DFT results

1. SrCu₂O₃ (100) surface in Pmmn, no. 59, 6.0 Å thick layer: DFT-PBEsol density of electronic states g(E) within roughly 0.2 eV on either side of the Fermi level 0.691 states/eV per atom